DFT results

formula, symmetry, method, formation energy [eV/atom]
fcc La, "Fm-3m, no. 225", r²SCAN, 0.01
ScTi4N5, "Immm, no. 71", r²SCAN, -1.98
SrRh12B6, R-3m, r²SCAN, -0.39
Cs2V5O13, "I4mm, no. 107", r²SCAN+U, -2.42